* Ba5(BO3)3(CN) in C2221: r2SCAN distance to the next valence band 0.00 eV
* Tl₄BiPa₃O₁₂ in Im3̄m: r2SCAN distance to the next valence band 0.00 eV
* LiTaTe₃O₁₂ in P1: r2SCAN distance to the next valence band 0.01 eV
* MgHfN₂ in I4₁/amd: r2SCAN distance to the next valence band 0.00 eV